Ca$_{3}$AuAl$_{3}$Ge$_{2}$ in P31m, No. 157 was studied in r2SCAN meta-GGA, where its unit-cell edge length a equals 6.995 Å and its c equals 4.379 Å.

A neutral vacancy on the Gd sublattice (V$_{\mathrm{Gd}}$) in Gd$_{2}$CuO$_{4}$ in Cmce, No. 64 (28-site supercell, all Δμ = 0 relative to the elemental phases) was studied in PET-OMat-S (machine-learned potential), where its E$_{f}$ equals 12.05 eV.

Within DFT (PBEsol), Zr$_{6}$Cu$_{2}$PN in C2/m, No. 12 is found to have an E$_{f}$ of -0.78 eV per atom.

ordered InTa$_{0.5}$Nb$_{0.5}$O$_{4}$ in P2, No. 3 was studied in MACE-MPA-0 (machine-learned potential), where its cell volume per atom equals 12.6 Å3/atom.

Within rev-vdW-DF2, Sr$_{4}$HgPb$_{2}$ in R$\bar{3}$m, No. 166 (remark: doubtful: it includes the strain energy of another functional's geometry) is found to have an E$_{f}$ of -0.57 eV per atom.

Ta$_{2}$WMo$_{2}$ in Fmm2, No. 42 was studied in DFT (PBEsol), where its near-Fermi-level density of states (DOS, window half-width ≈ 0.4 eV) equals 0.601 states/eV per atom.

Within r2SCAN meta-GGA, a substitutional Pb impurity at the In site (Pb$_{\mathrm{In}}$) (site 6 of 6) in In$_{6}$P$_{2}$AsSb$_{3}$ in Pmm2, No. 25 (1 out of 12) is found to have a ΔE$_{sub}$ of 1.19 eV.

A neutral vacancy on the Cs sublattice (V$_{\mathrm{Cs}}$) in Cs$_{2}$Te$_{3}$ in Immm, No. 71 (35-atom supercell, Cs-rich conditions) was studied in HSE06 hybrid DFT (remark: doubtful: it includes the strain energy of another functional's geometry), where its E$_{f}$ equals 2.79 eV.

Ag3SeF2 in Immm was studied in DFT-LDA, where its near-Fermi-level density of states (DOS, window half-width ≈ 0.2 eV) equals 0.276 states/eV per atom.

Zn substituting for Ga in CaGaAlS4 in C2/c (1 in 6) was studied in r2SCAN+rVV10, where its total magnetic moment per cell equals 1 μB and its highest spin magnetic moment among all atomic sites equals 0.152 μB.

Within HSE03, the (110) surface of Zr3TiMo2N6 in C2/m (8.9 Å film) is found to have a calculated band gap of 0.00 eV.

Within HSE06 hybrid DFT, a neutral vacancy on the Ta sublattice (V$_{\mathrm{Ta}}$) in HfTa$_{2}$Si$_{2}$ in P4/mbm, No. 127 (30-site supercell, all Δμ = 0 relative to the elemental phases) (remark: doubtful: it includes the strain energy of another functional's geometry) is found to have an E$_{f}$ of 3.21 eV.

Within SOGGA11, a substitutional Mg impurity at the Te site (Mg$_{\mathrm{Te}}$) (6-fold site) in Te$_{4}$O$_{9}$ in R$\bar{3}$, No. 148 (1 out of 8) (remark: doubtful: it includes the strain energy of another functional's geometry) is found to have a ΔE$_{sub}$ of 3.40 eV.

The (110) surface of LiAlTe2 in I-42d (11.2 Å film) was studied in HSE06 hybrid DFT, where its calculated smallest valence-to-conduction band gap at the same k-point equals 2.964 eV.

Within HISS+SOC, the (100) ordered CuIn$_{0.5}$Al$_{0.5}$Te$_{2}$ surface in I$\bar{4}$, No. 82 (12.2-Å-thick slab) is found to have a calculated band gap of 1.87 eV.

A substitutional Pd impurity at the Ta site (Pd$_{\mathrm{Ta}}$) in A15 Ta$_{3}$Au in Pm$\bar{3}$n, No. 223 (1 out of 24) was studied in r2SCAN meta-GGA, where its unit-cell edge length a equals 5.200 Å, its average bond length at the dopant site (14 nearest neighbors) equals 3.015 Å and its per-atom volume change ΔV/V$_{0}$ equals -0.630 %.